Computed values

Formula; Symmetry; System; Method; Remark; Result
polar orthorhombic (Pca21) ZrO2 with Y on 6.25% of the cation sites and Nb on 6.25% of the cation sites; -; (001) film at 0% biaxial strain, one quasi-random Zr28Y2Nb2O64 cell, uniform polarization reversal through the tetragonal structure; DFT (r2SCAN); "the same calculation in r2SCAN+rVV10 missed its lab check; real films switch at far lower fields"; "ideal coercive field from the steepest point of the switching energy profile, forward 8.5 MV/cm; intrinsic coercive field from the maximum slope of the switching path, backward 7.8 MV/cm"
aqueous C2H6NO⁻ ion; -; "singlet; ligand, in any protonation state: ethanolamine"; B3LYP-D4/C-PCM with 12 explicit outer waters; -; "mean number of solute–H···OH₂ hydrogen bonds to the outer waters 0.0; average number of solute–outer water hydrogen bonds with the solute as acceptor 4.3"
Σ43 (335)[1-10] symmetric tilt grain boundary in fcc Al; -; -; RPBE; the same calculation in r2SCAN missed its lab check; γGB 0.417 J m-2
bare TiN(100); -; full inhibitor layer of butylphosphonic acid (bound by BuPO3H2 → PC4H10O3* + ½ H2), 1.78 nm² cell, 5.6 molecules per nm²; optB88-vdW//r2SCAN+rVV10; "r2SCAN+rVV10 missed its lab check on layers' densities and losses; its electronic state is in doubt"; "average energy change of the reaction per molecule -3.48 eV; reaction energy for refilling the vacancy left by the most weakly bound molecule -3.52 eV"
aqueous cleavage of the Si-Si bond of SiH2(OH)-SiH2CH3 (a cluster model of carbon-doped silicon) by HF; -; associative pathway, 3 additional explicit waters, etchant concentration 1 mol/L; r2SCAN-D4/SMD//B3LYP-D4; "this method missed its lab check; in ωB97M-V/SMD it lies below a neighboring minimum, so is no barrier from that side"; Gibbs free energy of the first transition state (Si-F bond formation and 2 H transfers) relative to the separated reactants at 25 °C 50.7 kJ/mol
gas-phase reaction between MoO2I2 and SiH3 yielding MoO2I and SiH3I by abstraction; -; -; r2SCAN-D4//ωB97X-D3(BJ); the same calculation in ωB97M-V missed its lab check on transition metals' reaction enthalpies; heat of reaction ΔH at 298 K -3.5 kJ/mol
wurtzite gallium nitride; -; complex of an oxygen dopant on a nitrogen site and an interstitial fluorine atom (O_{N}–F_{i}), charge +1, spin 1/2, about C1 symmetry, nucleus: F with 1 Ga at 1.84 Å, part of the defect, 2.18 Å from the atom with the most spin; PBEsol on HSE06 geometries; this charge is never the stable one; site spin magnetisation (Voronoi-cell integration) 0.072 electrons
Ta2N; P-31m; interstitial O, another low site, O next to 4 Ta and 3 N, 1.64 Å from the nearest ideal Ta site; DFT (r2SCAN); -; "energy quantum of the softest of the three localised oxygen vibrations with the host held fixed 72 meV; O LVM energy (middle of 3 modes, fixed host) 72 meV; highest vibrational mode energy ħω of O (host atoms fixed) 100 meV"
M-phase (P21/c) ZrO2 (-101) film with 8 layers of metal ions and vacuum on both sides; -; bare 1×2 slab; r2SCAN+rVV10; not checked against measurements; "mean metal–ligand bond distance ⟨d⟩ in metal layer 1 numbered from the surface and averaged over the two faces 2.044 Å; mean metal–ligand bond distance ⟨d⟩ in metal layer 2 numbered from the surface and averaged over the two faces 2.140 Å; mean metal–ligand bond distance ⟨d⟩ in metal layer 3 numbered from the surface and averaged over the two faces 2.162 Å; mean metal–ligand bond distance ⟨d⟩ in metal layer 4 numbered from the surface and averaged over the two faces 2.141 Å"
dehydrated amorphous SiO2 surface exposing strained silicon atoms and bearing 1.4 free OH groups per square nanometer; -; "C atom (bonded to 3 H and C; 1.8 Å above the adsorbate-free surface's top heavy atom) of intact adsorbed Hf(MeCp)2Me(OMe), surface concentration Γ = 0.69 nm⁻²"; HSE06 ΔSCF on r2SCAN+rVV10 geometries; "not checked against measurements; one small patch, and a learned potential made the glass; the surface is metastable, as it has a lower form"; core-level C 1s binding-energy shift (relative to C bonded to 3 H and C in gaseous Hf(MeCp)2Me(OMe)) -0.06 eV
BH3 on clean α-Al2O3(0001); -; coverage 0.73 × 10¹⁴ cm⁻², molecular state; HSE06-D3//r2SCAN+rVV10; not checked against measurements; E_ads (vs. ½ B2H6) -0.90 eV
interstitially incorporated N2 molecule in amorphous indium-zinc oxide (In:Zn molar ratio of 1:1); -; averaged over sites bordering voids, Fermi level at the bottom of the conduction band, N2 gas as reference; HSE06 (relaxed in HSE06); "a learned potential made the glass; not checked against measurements; without dispersion"; E^f (q = 0) 1.76 eV
gaseous SbCl2(OEt); -; name: dichloro(ethoxo)antimony; ωB97X-D3(BJ); -; "centre-to-ligand Sb–Cl distance 2.338 Å; Sb–O distance 1.917 Å; angle Cl-Sb-Cl 96 degrees; θ(Cl–Sb–O) 98 degrees"
bare Mo(110); -; O atom (bonded to C, and to 2 Mo of the surface) of intact adsorbed HCOOH, coverage 0.89 per nm²; r2SCAN ΔSCF on r2SCAN+rVV10 geometries; -; O 1s binding energy (referenced to the Fermi level, calibrated to one measured line) 531.31 eV
amorphous Ga-Zn mixed oxide with a molar Ga-to-Zn ratio of 1:5; -; "Ga atom (neighbours O at 1.82, 1.84, 1.86 and 1.88 Å; nearest metal Zn at 2.80 Å; 2.32 Å from the defect) at an O vacancy (charge +1; the missing O was bonded to 1 Ga and 3 Zn; nearest metals Zn at 1.4 Å, Zn at 2.1 Å, Zn at 2.2 Å, Ga at 2.3 Å and Zn at 3.4 Å)"; DFT (r2SCAN); "a learned potential made the glass; this form is never the stable one in HSE06"; "spin-up minus spin-down s-electron count in the atomic PAW sphere -0.002 electrons; p spin population ρp inside the atom's PAW sphere -0.003 electrons; d component of the site-projected spin magnetisation (PAW sphere) 0.001 electrons"
WOF adsorbed on W(110); -; -; detailed balance with unit sticking on RPBE//rev-vdW-DF2; the same calculation in rev-vdW-DF2 missed its lab check on binding energies; "log10 of the desorption rate constant in s⁻¹ at 200 °C -37.5; log10 of the desorption rate constant in s⁻¹ at 300 °C -27.8; log10 of the desorption rate constant in s⁻¹ at 400 °C -21.0"
low-density a-InGaZnO4 (ρ = 4.75 g/cm³); -; "Ga atom (neighbours O at 1.81, 1.85, 1.89 and 1.91 Å; nearest metal In at 2.83 Å; 3.72 Å from the defect) at an O vacancy (charge +1; the missing O was bonded to 2 In and 1 Ga; nearest metals In at 1.8 Å, Ga at 2.0 Å, Zn at 3.0 Å, In at 3.1 Å and Ga at 3.4 Å)"; HSE06 on r2SCAN geometries; "not checked against measurements; a learned potential made the glass; this method's Ga and In couplings were 30 to 70% too small in two measured radicals; the isotropic part lacks core polarization; this form is never the stable one in HSE06"; "A_iso(⁶⁹Ga) -22.6 MHz; ⁶⁹Ga principal HFCC (smallest in magnitude) -22.3 MHz; principal ⁶⁹Ga hyperfine coupling constant of intermediate magnitude -22.5 MHz; largest-magnitude principal value of the ⁶⁹Ga hyperfine tensor -22.9 MHz"
gas-phase dissociative electron attachment e⁻ + MeOCH2CH2OMe → CH3OCH2CH2⁻ (as loosely held pieces) + OCH3; -; parent molecule: 1,2-dimethoxyethane; CCSD(T)//ωB97X-D3(BJ); not checked against measurements; thermochemical onset at 0 K 2.50 eV
gas-phase dissociative ionization e⁻ + BH3(NMe3) → BH3⁺ + NMe3 + 2 e⁻; -; -; ωB97M-V//ωB97X-D3(BJ); not checked against measurements; thermochemical onset at 0 K 13.39 eV
silicon-I; -; interstitial iridium atom (Ir_{i}), charge 0, spin 1/2, about Cs symmetry, nucleus: Si with 4 Si at 2.33 to 2.53 Å and 1 Ir at 2.38 Å, 4.69 Å from the atom with the most spin; r2SCAN on HSE06 geometries; the isotropic part lacks core polarization; "isotropic ²⁹Si hyperfine parameter A_iso -23.5 MHz; A_dip(²⁹Si) (A∥ = A_iso + 2A_dip) -15.1 MHz"
two-atom system of uncharged Cu and Ir in free space; -; lowest state found, E(AB) − E(A) − E(B); scalar-relativistic MP2; "not checked against measurements; lacks spin-orbit coupling, which matters here"; "pair potential V(r) at r = 1 Å 156.1 eV; pair potential V(r) at r = 1.1 Å 94.94 eV; pair potential V(r) at r = 1.2 Å 57.80 eV; pair potential V(r) at r = 1.3 Å 35.06 eV; pair potential V(r) at r = 1.4 Å 21.00 eV; pair potential V(r) at r = 1.5 Å 12.23 eV"
acidic Si-O hydrolysis of Si(OH)3-OAl(OH)2(H2O) (Al silicate cluster) with H3O⁺(aq); -; associative pathway, 3 additional explicit waters, etchant concentration 1 mol/L; ωB97M-V/SMD//B3LYP-D4; "this method missed its lab check; the metal has fewer neighbors than in many solids, so may react far more easily than its film; the metal may hold too few waters; forms with a further bridge, which can be much lower, were left out"; "in vacuo electronic energy contribution to the free energy of activation at 25 °C 95.9 kJ/mol; implicit solvation term in ΔG‡ (25 °C) -19.4 kJ/mol; ZPE contribution to ΔG‡ at 25 °C -5.8 kJ/mol; thermal enthalpy contribution to the Gibbs free energy of activation at 25 °C -4.5 kJ/mol; contribution of the entropy of activation to ΔG‡ at 25 °C (−TΔS‡) 10.4 kJ/mol"
zinc-blende boron arsenide; -; chlorine dopant on an arsenic site (ClAs); r2SCAN with HSE06 band edges; a lower state may be missing; "(0/+1) CTL above the VBM 0.91 eV; (0/+1) CTL below the CBM 0.92 eV"
R3m-phase InGaZnO4 doped on the Ga site at W/(W + Ga) = 11.1 at.% (1.4×10²¹ W atoms/cm³); -; Ga/Zn layer-ordered crystal, periodic neutral dopants on Cs sites, pristine r2SCAN cell, no SOC; TASK on r2SCAN geometries; "not checked against measurements; another form is close in energy, and other methods may prefer it; one dopant per cell can't show mixed charge states"; n/ND 1
baddeleyite-type hafnium oxide; -; arsenic dopant on an oxygen site (AsO), O site, CN = 3 (Hf), d_avg = 2.08 Å, M = 0 μB (q = +1), 1 μB (q = 0); DFT (r2SCAN); "it has rearranged away from the named sites; a lower electronic state was found; one charge is never the lowest (negative U); such energies were too low in their lab check"; "vertical photoluminescence energy for electron capture at charge +1 0.16 eV; E_abs for electron photoemission to the conduction band from q = 0 (vertical) 3.37 eV"
Ta(NH2)2⁺ formation from gas-phase TaO(NH2)2 (e⁻ + TaO(NH2)2 → Ta(NH2)2⁺ + O + 2e⁻); -; -; r2SCAN-D4//ωB97X-D3(BJ); "not checked against measurements; a ground state's spin is unsure"; thermochemical onset at 0 K 14.71 eV
SiO2 film on the Si(001) substrate in model 2; -; "Si atom (bonded to 4 O at 1.60 to 1.63 Å; 5.7 Å into the amorphous SiO2 from the interface) in a stack"; PBEsol ΔSCF on HSE06 geometries; "atoms' shifts narrowly missed their lab check; one small model of the interface; the frozen core made Si's shifts 12% too large in test molecules; includes this model's interface dipole"; "Si 2p chemical shift from the average binding energy in the bulk-like region of the elemental Si 3.90 eV; initial-state ΔBE(Si 2p) vs. mean line in the Si interior 1.51 eV; final-state term of ΔEB(Si 2p) relative to the mean line in the Si interior 2.39 eV"
w-GaN:Yb with Yb at 16.7% of cation sites; -; stress-free, Ga40Yb8N48 SQS supercell, one configuration, monodomain; DFT (PBEsol); not checked against measurements; "stiffness coefficient C11 283 GPa; stiffness coefficient C12 128 GPa; stiffness coefficient C13 110 GPa; stiffness coefficient C33 275 GPa; stiffness coefficient C44 75 GPa"
transfer of one H atom from adsorbed cyclo[CH2CH2CH2CHCH] to the surface, giving cyclo[CH2CH2CHCHCH]*, on the silicon-terminated (111) facet of NiSi2; -; -; harmonic transition-state theory on r2SCAN+rVV10//rev-vdW-DF2; the same calculation in rev-vdW-DF2 missed its lab check on barriers; "log10(k1/s⁻¹), forward step, T = 200 °C 4.2; log10(k1/s⁻¹), forward step, T = 300 °C 5.9; log10(k1/s⁻¹), forward step, T = 400 °C 7.1; log10(k_rev/s⁻¹) at 300 °C, per site at unit coverages 6.4; log10 of the reaction probability per gas-surface collision at 300 °C -0.9"
single Pt adatom on a suspended As monolayer with the buckled hexagonal structure; -; -; dielectric-dependent range-separated hybrid r2SCAN; "depends on the cell's size; a charge is only barely stable; such values missed their lab check"; "(−2/−1) CTL above the VBM 3.08 eV; (−2/−1) CTL below the CBM 0.00 eV; (-1/-2) charge transition level relative to the vacuum level -3.21 eV"
(0001)-oriented wurtzite AlN between short-circuited tantalum-terminated TaC(111) electrodes; -; 8 cation layers, mismatch taken up by straining the rock-salt TaC, abrupt interfaces, no domain walls; PBEsol in Quantum ESPRESSO on r2SCAN+rVV10 geometries; the same calculation in HSE06 missed its lab check; "EC − EF at the interface that the polarisation points away from 2.22 eV; electron barrier Φe at the interface with positive bound polarization charge 1.44 eV; hole Schottky barrier height with polarization pointing away from the interface 1.96 eV; hole barrier height for polarization directed toward the interface 2.74 eV"
dissociation of adsorbed SiCl3CH2CHCH2 into SiCl2CH2CHCH2* and Cl* on Si-terminated CoSi2(111); -; -; r2SCAN+rVV10//rev-vdW-DF2; not checked against measurements; ΔE_rxn (species adsorbed separately) -1.23 eV